Calculated properties

| formula | space group | method | remark | result |
|---|---|---|---|---|
| orthorhombic RbCuZrSe3 | Cmcm, orthorhombic | r²SCAN | - | E_f -1.33 eV atom⁻¹ |
| tetragonal LiNiCoF6 | P4_2nm, tetragonal | r²SCAN+U | - | net magnetic moment μ 0.00 μB per atom |
| cubic K2LiAlH6 | Fm-3m, cubic | r²SCAN | - | first-step weight loss due to H2 release 3.13 % |
| monoclinic Y4MnFe3O12 | P2_1/c, monoclinic | a study of an altermagnet's splitting in HSE06 (with r²SCAN's k-mesh correction) | from a coarse k-mesh | mean altermagnetic spin-splitting energy calculated with the HSE06 hybrid functional 0.162 eV |
| monoclinic Ba2SrWO6 | C2/m, monoclinic | GGA-PBEsol | - | mass per unit volume 6.87 g/cm³ |
| LiBa2TiN3 | P4/nmm | r²SCAN | - | net magnetic moment μ 0.00 μB per atom |
| monoclinic PdICl | Pc, monoclinic | r²SCAN+rVV10 | - | mass per unit volume 5.55 g/cm³; energy relative to competing phases 30 meV per atom; cohesive energy of the solid 2.87 eV atom⁻¹ |
| Na2PtO3 | C2/m | GGA-PBE | - | theoretical bandgap energy 1.38 eV |